First-principles data

Calculations on a Si atom (bonded to 2 O at 1.64 to 1.68 Å, 1 N at 1.76 Å and 1 C at 1.92 Å; 1.8 Å from the defect's centre; 2.2 Å into the amorphous SiO2 from the interface at the Si face (0001) of 4H-SiC) at an O vacancy (charge +2; 2.0 Å into the amorphous SiO2 from the interface at the Si face (0001) of 4H-SiC) in a stack of nitrided SiO2 film on the polar 4H-SiC surfaces with r²SCAN ΔSCF on HSE06 geometries (remark: atoms' shifts narrowly missed their lab check; one small model of the interface; atoms move off their sites; the frozen core made Si's shifts 12% too large in test molecules; includes this model's interface dipole) yield a Si 2p BE shift (reference: mean peak position inside defect-free 4H-SiC) of 2.13 eV.

Calculations on an O atom (bonded to 2 Ga and 2 Zn; 3.52 Å from the defect) at interstitial H (charge +1; as a hydroxyl; nearest metals Ga at 2.3 Å, In at 2.4 Å, Ga at 2.5 Å, Ga at 2.8 Å and In at 3.0 Å) in amorphous indium gallium zinc oxide with an atomic ratio of In:Ga:Zn = 2:1:1 with r2SCAN meta-GGA (remark: such values missed their lab check; a learned potential made the glass; the sign means little, as η is near 1) yield a nuclear quadrupole coupling constant C_Q of ¹⁷O of -2.94 MHz and an electric field gradient asymmetry parameter of 0.97.

With PBEsol on HSE06 geometries, we obtain for interstitial Fe in beta-Si3N4 [P63/m] (charge -2, spin 1, about Cs symmetry, nucleus: N with 4 Si at 1.80 to 1.89 Å, 2.78 Å from the atom with the most spin) an isotropic part of the nitrogen-14 hyperfine tensor of -3.85 MHz, a dipolar hyperfine coupling T of ¹⁴N (A∥ = A_iso + 2T) of -0.39 MHz and a local spin population from Voronoi analysis of -0.053 electrons.

Calculations on gaseous Ru(allyl)2(CO)⁺ (cation of: bis(allyl)(carbonyl)ruthenium) with ωB97M-V//ωB97X-D3(BJ) yield a ground-state spin multiplicity (2S + 1) of 2.

With PBEsol ΔSCF on r²SCAN geometries, we obtain for V_Ga in wurtzite GaN (charge -3, atom: N with 3 Ga at 1.84 to 1.85 Å, 2.1 Å from the defect) (remark: such values missed their lab check) a ΔE_B(N 1s) relative to the perfect crystal of -2.47 eV.

Calculations on vacancy-compensated Gd-doped Pca2₁ ZrO2, Gd on 6.25% of cation sites and vacancies on 1.56% of O sites (σ = 0, Zr30Gd2O63 SQS (one configuration), monodomain, direction 1 = longest axis, direction 3 = +P defined from the fluorite structure) with GGA-PBEsol (remark: not checked against measurements) yield a stiffness coefficient C44 of 71 GPa, a stiffness coefficient C55 of 72 GPa and a stiffness coefficient C66 of 105 GPa.

Calculations on the isolated neutral Ni–Tc diatomic system (Φ = V/V_C, with V_C the bare-nucleus Coulomb repulsion, lowest electronic state found) with scalar-relativistic r²SCAN (remark: not checked against measurements; r2SCAN's free Tc atom has a configuration that isn't the lowest in CCSD(T)) yield a screening function at an interatomic distance of 1.5 Å of 0.000583, a screening function at an interatomic distance of 1.6 Å of 0.000251, a screening function at an interatomic distance of 1.8 Å of -0.000132 and a screening function at an interatomic distance of 2 Å of -0.000292.

With r2SCAN meta-GGA, we obtain for interstitial B (B_i) diffusion in Rh1 Si1 [Pnma] (highest-lying saddle-point configuration for boron migration in the [100] direction, with 2 Rh and 2 Si beside the migrating atom) a ħω of B (softer of two modes perpendicular to the path, fixed host) of 77 meV and a higher vibrational energy ħω of B perpendicular to the migration path (host atoms fixed) of 99 meV.

Calculations on AlMe2Cl adsorbed on hydroxylated hexagonal La2O3(0001), with 10.0 OH per nm² (coverage 0.83 per nm², intact) with r²SCAN+rVV10 (remark: not checked against measurements; one of several forms of this termination; the surface is metastable, as it has a lower form) yield a ΔE_ads relative to ½ [Al(CH3)2Cl]2(g) of -2.10 eV.

Calculations on the gas-phase reaction Si(CH3)3(N(C(CH3)(NCH3))(CH3)) → CH3NC(CH3)NCH2 + SiH(CH3)3 with optB88-vdW//PBE0-D3(BJ) (remark: the same calculation in ωB97M-V missed its lab check on main-group barriers) yield a ΔH‡ at 298 K for one step of 284.6 kJ/mol.

Calculations on an adatom of Mo on free-standing monolayer MoS2 (2H) under 4% biaxial tension with HSE06 hybrid DFT (remark: depends on the cell's size; the same atoms are lower as another defect; not checked against measurements) yield a binding energy of the free neutral atom to the sheet (positive if bound) of 1.35 eV.

Calculations on P on In's site in bixbyite In2O3 [Ia-3] (charge +2, C2 symmetry, local vibrational mode: the 4th highest of 4, mostly of atoms other than the defect's P) with r2SCAN meta-GGA yield a fraction of the mode's kinetic energy on an O atom 1.59 Å from the defect's P (larger fraction of 2 such atoms) of 0.26, a fraction of the mode's kinetic energy on an O atom 1.56 Å from the defect's P (larger fraction of 2 such atoms) of 0.25, a fraction of the mode's kinetic energy on an O atom 1.56 Å from the defect's P (smaller fraction of 2 such atoms) of 0.25 and a fraction of the mode's kinetic energy on an O atom 1.59 Å from the defect's P (smaller fraction of 2 such atoms) of 0.25.

With rev-vdW-DF2, we obtain for CH3C(O)CHCCH(ads) → CH3CCHCCH(ads) + O(ads) on IrAl(110) with mixed Al/Ir termination (remark: this method missed its lab check) a reaction barrier measured from the adsorbed reactant of 1.04 eV.

With LAK on r²SCAN geometries, we obtain for an O atom (bonded to 2 In, 1 Ga and 1 Zn at 1.94 to 2.23 Å) in amorphous indium gallium zinc oxide with an atomic ratio of In:Ga:Zn = 3:1:1 (melt-quench model no. 3, without defects) (remark: such values missed their lab check; a learned potential made the glass) a nuclear quadrupole coupling constant C_Q of ¹⁷O of 1.54 MHz.

Calculations on a surface O atom (bonded to 2 H and Hf; donating an H bond to O; 0.1 Å above the adsorbate-free surface's top heavy atom) beside reacted hexafluoroacetylacetone (enol) (split into C5HF6O2 (on Hf) and H (on O)) on hydroxylated monoclinic HfO2(-111) surface (2.3 terminal OH/nm², 2.3 bridging OH/nm²) (θ = 0.76 nm⁻²) with PBEsol ΔSCF on r²SCAN+rVV10 geometries (remark: its lab check passed, but had no case like this; other products may be lower) yield an E_B(O 1s) (adsorbate-free surface E_vac = 0, calibrated to one experimental line) of 538.61 eV and an O 1s core-level shift with respect to the substrate line of 3.26 eV.

Calculations on the reaction Mo(PhEt)2 → C16H19Mo* + H* (by C-H scission; Mo(PhEt)2 = bis(ethylbenzene)molybdenum) at a full inhibitor layer of pyridine (bound by pyridine → C5H4N* + ½ H2; 4.6 per nm²), less one molecule per cell, on clean (110) facet of Mo (1.54 nm² surface unit cell, gas-phase pressure of 10 Pa) with transition-state theory on optB88-vdW//r²SCAN+rVV10 (remark: not checked against measurements; a spectator ligand has slipped on or left its metal; a structure isn't fully relaxed; assumes that the H is carried off; with estimated vibrations) yield a log10 of the net rate per site in s⁻¹ at 150 °C, ignoring competing reactions of -10.6, a log10 of the net rate per site in s⁻¹ at 250 °C, ignoring competing reactions of -9.0 and a log10 of the net rate per site in s⁻¹ at 350 °C, ignoring competing reactions of -7.9.